DFT results

## amorphous In-Ga-Zn oxide (In:Ga:Zn = 3:1:1), O atom (bonded to 1 In, 1 Ga and 1 Zn at 1.83 to 2.08 Å), defect-free, quenched sample 8
LAK on r²SCAN geometries results
remark: such values missed their lab check; a learned potential made the glass
nuclear quadrupole coupling constant C_Q of ¹⁷O: 4.45 MHz

## O-site vacancy at the (010)-plane 180° domain wall in Pca2₁ orthorhombic HfO2, defect of charge 0 at the 4-coordinated O site (0.25, 0.25, 0.25) in paraelectric parent coordinates, one per 53 Å² of wall, tetragonal pattern unreversed, polar layers unshifted, oxygen staying within its cation tetrahedron as the wall advances
LDA on r²SCAN+rVV10 geometries results
remark: not checked against measurements; may be far too low, as this method favours a form midway through the step
domain-wall step barrier through the defect, easier direction: 0.178 eV
energy barrier for the domain wall to step through the defect in the harder direction: 0.248 eV
domain-wall motion barrier without the defect, for the same wall area: 0.191 eV

## the gas-phase ligand exchange V(N(CH3)2)4 + AlH3 → VH(N(CH3)2)3 + AlH2(N(CH3)2)
PBE0-D3(BJ)//ωB97X-D3(BJ) results
remark: not checked against measurements
heat of reaction ΔH at 298 K: 1.5 kJ mol⁻¹

## a-SiO2 with 4.1 OH/nm², etch step (*O)2Si(OH)2 + HF(g) + NH3(g) → (*O)SiF(OH)2 + *OH + NH3(g) (HF breaking the Si-O back bond, with NH3 as the proton's relay), four-coordinate silicon site, initial bond distances to oxygen 1.60, 1.63, 1.64 and 1.64 Å, 1.45 nm² cell
ωB97M-V//r²SCAN+rVV10 results
remark: not checked against measurements; a proton is already shared or passed in the adsorbed state; one patch of a glass that a learned potential made; one site of one small amorphous model; the surface is metastable, as it has a lower form
E_coads of both molecules before reaction (negative if bound): -1.62 eV